cassiterite (SnO2), substitutional cadmium on the tin site (Cd_Sn), spin magnetic moments of 3 and 2 μB in charge states +1 and 0, respectively, metastable in charge state 0 by DD-r²SCAN (remark: from an extrapolated curve; such barriers missed their lab check, and real ones can be far lower) => classical capture barrier from the configuration-coordinate curves (electron capture at charge +1) 1.65 eV
anatase TiO2 [I41/amd], Fe on Ti's site, net spin 4 μB at charge 0 and 5 μB at charge -1 by DD-r²SCAN (remark: the host also self-traps holes; from an extrapolated curve; such barriers missed their lab check, and real ones can be far lower) => classical capture barrier from the configuration-coordinate curves (hole capture at charge -1) 0.01 eV
alpha-quartz SiO2 [#154], arsenic-carbon pair (As_Si–C_O), total magnetization (μB): 1 for q = 0, 0 for q = -1 by DFT-r2SCAN (remark: it has rearranged away from the named sites; from an extrapolated curve; such barriers missed their lab check, and real ones can be far lower) => classical capture barrier from the configuration-coordinate curves (hole capture at charge -1) 2.49 eV
GaN, lithium-fluorine pair (Li_Ga–F_i), total magnetization (μB): 0 for q = +1, 1 for q = 0 by HISS (remark: the same atoms are lower as another defect; the spin is unsure; may be a broken-symmetry spin state; such barriers missed their lab check, and real ones can be far lower) => classical capture barrier from the configuration-coordinate curves (hole capture at charge 0) 0.00 eV, Marcus capture barrier (hole capture at charge 0) 0.01 eV
rhombohedral LaAlO3 [R-3c], Mn on Al's site, net spin 3 μB at charge +1 and 4 μB at charge 0 by HISS (remark: a lower electronic state was found; the carrier changes its orbital on the way; from an extrapolated curve; such barriers missed their lab check, and real ones can be far lower) => classical capture barrier from the configuration-coordinate curves (electron capture at charge +1) 0.59 eV
β-Si3N4 [P63/m], vacancy of N next to interstitial H, on the N site with 3 Si neighbours at a mean 1.74 Å, net spin 1 μB at charge -1 and 0 μB at charge -2, in a metastable form at charge -1 by DFT-r2SCAN (remark: one charge is never the lowest (negative U); such barriers missed their lab check, and real ones can be far lower) => classical capture barrier from the configuration-coordinate curves (electron capture at charge -1) 0.36 eV, Marcus capture barrier (electron capture at charge -1) 0.38 eV, Marcus capture barrier (hole capture at charge -2) 0.81 eV
4H-SiC [#186], chlorine-vacancy pair (Cl_C–V_Si), at the h site of C and the k site of Si, spin moment 2 μB in charge state +1 and 1 μB in charge state 0 by HISS (remark: the spin is unsure; from an extrapolated curve; such barriers missed their lab check, and real ones can be far lower) => classical capture barrier from the configuration-coordinate curves (electron capture at charge +1) 1.14 eV, classical capture barrier from the configuration-coordinate curves (hole capture at charge 0) 1.52 eV
AlAs, substitutional chromium on the aluminum site (Cr_Al), total magnetization (μB): 3 for q = 0, 4 for q = -1 by DFT-HSE06 (remark: from an extrapolated curve; such barriers missed their lab check, and real ones can be far lower) => classical capture barrier from the configuration-coordinate curves (electron capture at charge 0) 1.17 eV, classical capture barrier from the configuration-coordinate curves (hole capture at charge -1) 0.86 eV
corundum (Al2O3), carbon-vacancy pair (C_O–V_O), spin magnetic moments of 1 and 0 μB in charge states -1 and -2, respectively, metastable in charge state -2 by DD-r²SCAN (remark: such barriers missed their lab check, and real ones can be far lower) => classical capture barrier from the configuration-coordinate curves (electron capture at charge -1) 0.80 eV, Marcus capture barrier (electron capture at charge -1) 0.75 eV
diamond cubic Si [Fd-3m], Sn on Si's site next to interstitial F, net spin 1 μB at charge 0 and 0 μB at charge -1, in a metastable form at charge 0 by DFT-HSE06 (remark: one charge is never the lowest (negative U); from an extrapolated curve; such barriers missed their lab check, and real ones can be far lower) => classical capture barrier from the configuration-coordinate curves (hole capture at charge -1) 0.02 eV
baddeleyite-type HfO2, indium-hydrogen pair (In_Hf–H_i), total magnetization (μB): 1 for q = +1, 0 for q = 0 by DD-r²SCAN (remark: the host also self-traps holes; from an extrapolated curve; such barriers missed their lab check, and real ones can be far lower) => classical capture barrier from the configuration-coordinate curves (hole capture at charge 0) 0.03 eV, Marcus capture barrier (hole capture at charge 0) 0.05 eV
bixbyite In2O3, gallium-vacancy pair (Ga_In–V_In), 6-fold O-coordinated In site (mean distance 2.19 Å) and 6-fold O-coordinated In site (mean distance 2.19 Å), total magnetic moment 1 μB for q = -2 and 0 μB for q = -3, metastable configuration for q = -3 by HISS (remark: one charge is never the lowest (negative U); such barriers missed their lab check, and real ones can be far lower) => classical capture barrier from the configuration-coordinate curves (electron capture at charge -2) 0.07 eV, Marcus capture barrier (electron capture at charge -2) 0.06 eV
HfZrO4 [Pc], Si on Hf's site next to a vacancy of O, on the O site with 2 Hf + 1 Zr neighbours at a mean 2.11 Å, net spin 0 μB at charge 0 and 1 μB at charge -1, in a metastable form at charge -1 by DFT-HSE06 (remark: it has rearranged away from the named sites; from an extrapolated curve; such barriers missed their lab check, and real ones can be far lower) => classical capture barrier from the configuration-coordinate curves (electron capture at charge 0) 0.02 eV, Marcus capture barrier (electron capture at charge 0) 0.03 eV
β-Ga2O3, carbon-hydrogen pair (C_O–H_i), 3-fold Ga-coordinated O site, mean distance 1.91 Å, total magnetic moment 0 μB for q = +1 and 1 μB for q = 0, metastable configuration for q = +1 by HISS (remark: a lower electronic state was found; one charge is never the lowest (negative U); one vibration describes it poorly; the host also self-traps holes; such barriers missed their lab check, and real ones can be far lower) => classical capture barrier from the configuration-coordinate curves (hole capture at charge 0) 0.20 eV
CdTe, substitutional copper on the cadmium site (Cu_Cd), total magnetization (μB): 1 for q = 0, 0 for q = -1 by DD-r²SCAN (remark: such barriers missed their lab check, and real ones can be far lower) => classical capture barrier from the configuration-coordinate curves (electron capture at charge 0) 2.14 eV, Marcus capture barrier (hole capture at charge -1) 0.16 eV
wurtzite BeO [P63mc], vacancy of Be, net spin 3 μB at charge +1 and 2 μB at charge 0 by DD-r²SCAN (remark: the carrier changes its orbital on the way; the carrier moves to other atoms on the way, and a lower barrier may exist; such barriers missed their lab check, and real ones can be far lower) => classical capture barrier from the configuration-coordinate curves (hole capture at charge 0) 0.48 eV, Marcus capture barrier (hole capture at charge 0) 0.18 eV
2H-WS2 [#194], substitutional chlorine on the sulfur site (Cl_S), total magnetization (μB): 0 for q = +1, 1 for q = 0 by DD-r²SCAN (remark: such barriers missed their lab check, and real ones can be far lower) => classical capture barrier from the configuration-coordinate curves (hole capture at charge 0) 0.44 eV
GaAs, sulfur-vacancy pair (S_As–V_Ga), total magnetization (μB): 1 for q = -1, 0 for q = -2 by DFT-HSE06 (remark: such barriers missed their lab check, and real ones can be far lower) => classical capture barrier from the configuration-coordinate curves (electron capture at charge -1) 0.65 eV, Marcus capture barrier (electron capture at charge -1) 0.88 eV, Marcus capture barrier (hole capture at charge -2) 0.20 eV
2H-MoS2 [#194], interstitial hydrogen (H_i), total magnetization (μB): 0 for q = +1, 1 for q = 0 by HISS (remark: one vibration describes it poorly; such barriers missed their lab check, and real ones can be far lower) => classical capture barrier from the configuration-coordinate curves (hole capture at charge 0) 0.04 eV
c-BAs, interstitial hydrogen (H_i), spin magnetic moments of 1 and 0 μB in charge states 0 and -1, respectively, metastable in charge state -1 by HISS (remark: such barriers missed their lab check, and real ones can be far lower) => classical capture barrier from the configuration-coordinate curves (electron capture at charge 0) 0.08 eV, Marcus capture barrier (electron capture at charge 0) 0.04 eV
AlN, germanium-vacancy pair (Ge_Al–V_N), spin magnetic moments of 1 and 0 μB in charge states -1 and -2, respectively, metastable in charge state -1 by DFT-r2SCAN (remark: one charge is never the lowest (negative U); from an extrapolated curve; such barriers missed their lab check, and real ones can be far lower) => classical capture barrier from the configuration-coordinate curves (hole capture at charge -2) 2.27 eV
monoclinic ZrO2, substitutional copper on the zirconium site (Cu_Zr), total magnetization (μB): 1 for q = -2, 0 for q = -3 by DFT-HSE06 (remark: such barriers missed their lab check, and real ones can be far lower) => classical capture barrier from the configuration-coordinate curves (electron capture at charge -2) 0.00 eV, Marcus capture barrier (electron capture at charge -2) 0.00 eV
Si2N2O [Cmc21], F on O's site, net spin 0 μB at charge +1 and 1 μB at charge 0 by DD-r²SCAN (remark: one charge is never the lowest (negative U); one vibration describes it poorly; such barriers missed their lab check, and real ones can be far lower) => classical capture barrier from the configuration-coordinate curves (hole capture at charge 0) 1.90 eV
MgO, substitutional nitrogen on the oxygen site (N_O), total magnetization (μB): 1 for q = +2, 2 for q = +1 by HISS (remark: one charge is never the lowest (negative U); a lower electronic state was found; one vibration describes it poorly; such barriers missed their lab check, and real ones can be far lower) => classical capture barrier from the configuration-coordinate curves (hole capture at charge +1) 0.86 eV